Simulation summary

Task: estimate the TASK result for an As vacancy with added 2 H near the interface of Al2O3 on Ga-terminated GaAs(001) (1.7 Å into the GaAs from interface 1, the upper cation-terminated (001) face of GaAs against Al2O3) (remark: one site in one model; includes a wider rearrangement of the stack; the same calculation in HSE06 missed its lab check).
Answer: energy of the +1/0 transition level relative to the valence-band edge of GaAs 0.28 eV and energy of the 0/-1 transition level relative to the valence-band edge of GaAs 0.35 eV